At the DFT-r2SCAN level, the (11-20) surface of PdNiCu2 (R-3m) (3.9 Å film) shows a DOS within ~0.2 eV of EF of 0.734 states/eV per atom, a spin polarization near the Fermi level of -37.14 % and a largest local spin magnetic moment μ_spin of 0.748 μ_B. According to DFT-HSE06, WCo₂Si₂ (I4/mmm) has a DOS within ~0.2 eV of EF of 0.366 states/eV per atom. At the DFT-PBEsol level, VZn₂O₄ (C2/m) shows a DOS within ~0.2 eV of EF of 0.454 states/eV per atom, a spin polarization near the Fermi level of 100 %, a Voigt–Reuss–Hill shear modulus of 36.47 GPa, a Hill-averaged Young's modulus of 97.17 GPa, a largest local spin magnetic moment μ_spin of 0.869 μ_B and a Hill-averaged Poisson ratio of 0.332. At the rev-vdW-DF2 level, a film with its surfaces parallel to the (111) planes of GaRh₃ (thickness ~13 Å, Pt replacing the outermost Ga atoms) shows a DOS within ~0.2 eV of EF of 1.200 states/eV per atom. According to N12, the (10-10) surface of Ti2TaC2N (P-3m1) (5.3 Å film) has a DOS within ~0.2 eV of EF of 0.530 states/eV per atom. At the DFT-r2SCAN level, a film with its surfaces parallel to the (100) planes of ZnPt₂SrGe (film thickness ~9 Å, plane indexed on the ordered lattice, Pd replacing the outermost Pt atoms) (remark: doubtful) shows a DOS within ~0.2 eV of EF of 0.448 states/eV per atom. According to HSE03, a (001) slab of Co₃FeGe (Cmcm) (7.9 Å thick) has a DOS within ~0.2 eV of EF of 0.295 states/eV per atom, a spin polarization near the Fermi level of 0.30 % and a largest local spin magnetic moment μ_spin of 3.358 μ_B. At the DFT-r2SCAN level, a (100) slab of ZnPt₂Sc (I4̄m2) (5.7 Å thick) shows a DOS within ~0.2 eV of EF of 0.651 states/eV per atom. At the r2SCAN+SOC level, a (112̄0) slab of VTaN (P3m1) (6.0 Å thick) shows a DOS within ~0.2 eV of EF of 0.793 states/eV per atom. According to BEEF-vdW, Zn₆CuHf₂ (P3̄m1) has a DOS within ~0.2 eV of EF of 0.613 states/eV per atom. According to rev-vdW-DF2, a (001) slab of Zn₂YGe₂ (Cmcm) (7.9 Å thick) has a DOS within ~0.2 eV of EF of 0.432 states/eV per atom. According to vdW-DF, the (001) surface of La3Ag3In (P-1) (14.6 Å film) has a DOS within ~0.2 eV of EF of 1.055 states/eV per atom. At the DFT-r2SCAN level, the (001) surface of WV2O6 (P42/mnm) (4.3 Å film) shows a DOS within ~0.2 eV of EF of 0.314 states/eV per atom, a spin polarization near the Fermi level of 99.34 % and a largest local spin magnetic moment μ_spin of 1.728 μ_B. According to DFT-HSE06, the (10-10) surface of TaNiGa (P-62m) (10.9 Å film) has a DOS within ~0.2 eV of EF of 0.609 states/eV per atom. At the r2SCAN+SOC level, a (100) slab of Al₂Ga₂Mg (I4/mmm) (8.2 Å thick) (remark: doubtful) shows a DOS within ~0.2 eV of EF of 0.329 states/eV per atom. According to SG4, a (112̄0) slab of Ga₂Cu₂LaMg (P3̄m1) (8.5 Å thick) has a DOS within ~0.2 eV of EF of 0.742 states/eV per atom.